Calculated properties

Within DFT (r2SCAN), the (11-20) surface of CuPt-ordered In2PAs (R3m) (10.6 Å film) is found to have an ionisation energy of 5.23 eV.

Within DFT (LDA), a neutral C-on-Si antisite (site 1 of 2) in WSiC2 (P3m1) (32-atom cell, from the pure elements) (remark: doubtful: it includes the strain energy of another functional's geometry) is found to have a formation energy E_f of 3.81 eV.